PdAuSn2 [P-3m1] (at 2 GPa) was studied in DFT (LDA), where its cell volume per atom equals 20 Å³/atom.
Pd2CuSn [P4/mmm] (at 4 GPa) was studied in DFT-PBEsol, where its N(E) within ~0.2 eV of EF equals 0.375 states/eV per atom and its average vF equals 7.163 10⁵ m/s.
Within hybrid DFT (HSE06), FeSbTe [P2_1/c] (remark: doubtful) is found to have a CBM effective mass of 0.95 m₀.
AsS2 [R-3m] was studied in OFR2, where its N(E) within ~0.2 eV of EF equals 0.549 states/eV per atom.
Within DFT (r2SCAN), HfZrTiS3Se3 [Cm] (remark: doubtful: it includes the strain energy of another functional's geometry) is found to have a formation enthalpy of -1.6 eV per atom.
Sc2GeTe [P-3m1] was studied in hybrid DFT (HSE06), where its N(E) within ~0.4 eV of EF equals 0.468 states/eV per atom.
C6H16ClIN2Zn [C2/c] (at 1 GPa) was studied in HSEsol, where its calculated minimum direct band gap equals 5.903 eV.
RbMgAuTe2 [I-4m2] was studied in PBEsol+D3(BJ), where its formation enthalpy equals -0.7 eV per atom.
Within DFT-PBEsol, RuCo3GeSi3 [R3] is found to have a magnetic moment per atom of 0.1 Bohr magnetons per atom.
iron antimonate [I4_1md] (on the lattice of FeBiO4) was studied in DFT (r2SCAN), where its average nearest-neighbour interatomic distance equals 1.975 Å.
NbAg4 [I4/m] was studied in DFT (r2SCAN), where its cell volume per atom equals 17 Å³/atom.
K2PbCd2Te4 [C2/m] (-2% uniaxial strain along [100]) was studied in SevenNet-l3i5 (machine-learned potential), where its cell volume per atom equals 37 Å³/atom.
Ta5AgIn4 [P4/mmm] (at 8 GPa) was studied in DFT (r2SCAN), where its cell volume per atom equals 18 Å³/atom.
Ag2HfWO6 [Fm-3m] was studied in hybrid DFT (HSE06), where its CBM effective mass equals 0.46 m₀.
WNi4Al [F-43m] was studied in hybrid DFT (HSE06) (remark: doubtful), where its formation enthalpy equals 0.0 eV per atom.
Sc6Ga2N [Fm-3m] was studied in DFT-PBEsol, where its lowest zone-center optical phonon frequency (negative if imaginary) equals 84.72 cm^-1.